Simulation summary

La₂Pd₄Ge₃As (space group No. 99), neutral La-site vacancy (next to 8 Ge and 8 Pd), 30-atom host supercell, chemical potentials taken from the elemental phases | DFT (PBEsol) | defect formation energy: 4.7 eV